2×1-reconstructed (100) face of germanium with each row consisting of identically oriented OH–Ge–Ge–H dimers, band of the bend of OH bonded to Ge and Hf (the higher in wavenumber of 2 such; one mode per cell) at the reacting site after the step O-H* + HfCl4 → O-HfCl3* + HCl, 1.3 nm² supercell | r2SCAN+rVV10 (remark: the product may have lower forms) | harmonic wavenumber 1054 cm-1 | harmonic wavenumber with D in place of H 761 cm-1